RPBE//rev-vdW-DF2 gives NH<sub>2</sub>NH adsorbed on Mo(110) with a precoverage of 2.9 (CH<sub>3</sub>)<sub>3</sub>CN nm⁻² (in-plane cell area 1.75 nm²) (remark: the same calculation in rev-vdW-DF2 missed its lab check on clean surfaces; the clean surface's cell may differ in width) a change in adsorption energy relative to the clean surface (positive = weaker binding) of 0.69 eV.